Calculated properties

DFT (r2SCAN) run on single Al vacancy on Al₂Ca(100) (C15 phase, Ca termination), bulk-truncated surface, most stable termination (remark: not checked against measurements; its lowest form is Ca vacancy plus Ca on Al's site; uses lower magnetic states in which it wasn't relaxed; this ideal face wouldn't be stable in equilibrium) finished: Vineyard attempt frequency (along the faster of two perpendicular surface axes) = 190 THz, magnitude of the saddle's imaginary frequency (along the faster of two perpendicular surface axes) = 2.8 THz
DFT (r2SCAN) run on the Si vacancy on Si-terminated CuAl2-type Ta2Si(211), ideal cut (remark: not checked against measurements; its lowest form is Ta vacancy plus Ta on Si's site; may include the magnetism of the slab's underside; another, rearranged cut of this plane is lower; this ideal face wouldn't be stable in equilibrium) finished: Vineyard attempt frequency (along [-111]) = 370 THz, magnitude of the saddle's imaginary frequency (along [-111]) = 3.2 THz